Computed values

LAK gives MgIn2HfN4 (P2/m) a direction-averaged hole mass mh (harmonic mean) of 0.511 mₑ.
AM05 predicts that CuMoO4-III (P-1) (+2% biaxial strain in the (001) plane, other dimensions held) has a magnetic moment per atom of 0.00 μB/atom.
PBEsol predicts that TaVSi6C8 (Pm) (+3% uniaxial strain along [100]) has a magnetic moment per atom of 0.00 μB/atom.
HSE03 gives tetragonal KOS2V2 (P4/mmm) (+1.6% biaxial strain in the (001) plane) a magnetic moment per atom of 0.00 μB/atom.
PBEsol predicts that hexagonal CSbV2 (P63/mmc) has a c33 of 255.8 GPa, a c44 of 54.54 GPa, a VRH Poisson's ratio of 0.339, a vL (polycrystal) of 5.725 km/s, an aggregate shear-wave velocity VS of 2.825 km/s and a ΘD (elastic) of 399.5 K.
HSE06 gives ZnIn2GeN4 (I-42m) a calculated direct band gap of 1.610 eV.
rev-vdW-DF2 predicts that monoclinic CH3Cl (P21/c) (at 2 GPa) has a calculated energy gap of 5.15 eV.
PBEsol gives orthorhombic Ni3Sb2 (Ibam) (on the lattice of Pd3Sb2) a N(E) within ~0.2 eV of EF of 0.556 states/eV per atom.
HSE06 gives tetragonal Al5TaTi4 (P4/mmm) a calculated energy gap of 0.00 eV.
SevenNet-l3i5+D3(BJ) (machine-learned potential) gives monoclinic C2H8CdI2N4Te2 (P21/c) a volume of 16.9 Å^3/atom.
HSE06+D3(BJ) predicts that C24H12Cl4N4O2S8 (P-1) (at 0.5 GPa) has a calculated energy gap of 0.00 eV.
PBEsol gives orthorhombic Ge4Nb3Ti3 (Amm2) (-1% biaxial strain in the (001) plane) a volume of 15.7 Å^3/atom.
PBEsol predicts that triclinic C3MoTaTi2 (P-1) (-1% biaxial strain in the (010) plane) has a volume of 11.4 Å^3/atom.
HSE06 predicts that cubic F3Sc (-2% uniaxial strain along [110]) has a calculated energy gap of 8.79 eV.
r2SCAN predicts that Sn2GeSe3 (C2/c) has an E − E(Immm ordering) of -1.665 meV/atom.
r2SCAN gives Ba6Bi3N2 (I4/mmm) (-2% uniaxial strain along [110]) a mean lateral strain ε_lat of 0.511 %.
PBEsol gives Fe8Si (I4/mmm) (spins ferromagnetic) a N(E) within ~0.4 eV of EF of 1.380 states/eV per atom, a degree of spin polarisation around EF of 3.81 %, a modulus of rigidity (Hill average) of 149.4 GPa, a VRH Young's modulus of 355.9 GPa, a c11 of 406.1 GPa and a c12 of 57.62 GPa.
r²SCAN+D3(BJ) predicts that N (C2221) (at 0.5 GPa) has a median energy of optical transitions of 11.89 eV.
r2SCAN predicts that monoclinic MoS6SrW (C2/m) has a volume of 23.8 Å^3/atom.
HSE06+BSE gives Ruddlesden–Popper LaLiO4Ti (at 9 GPa) (remark: doubtful) a ground-state direct-exciton binding energy of 0.559 eV, a first bright exciton energy EX of 4.041 eV and a refractive index at λ = 589 nm from the Bethe–Salpeter equation of 2.135.
r2SCAN predicts that Ti4MoCu3 (P4/mmm) has a N(E) within ~0.2 eV of EF of 0.784 states/eV per atom, a degree of spin polarisation around EF of 0.38 % and a maximum atom-resolved spin moment of 0.758 μB.
rVV10 gives triclinic C18H12N2O2 (P-1) an E_f of -0.19 eV/atom.
vdW-DF-cx gives Zr2IClBr4 (Cm) (Cm order with 33% unlike pairs) (remark: doubtful: it includes the strain energy of another functional's geometry) an E − E(Amm2 ordering) of 1.763 meV/atom.
HSE06 gives rhombohedral AlLaO6P2 (R-3m) (at 5 GPa) an a-axis length of 5.031 Å, a lattice constant c of 15.20 Å, a density ρ of 4.842 g cm⁻³, an average nearest-neighbor distance ⟨dNN⟩ of 1.737 Å, a shortest bond length from Al to its first coordination sphere of 1.890 Å and a longest center-to-vertex distance in the Al coordination polyhedron of 1.890 Å.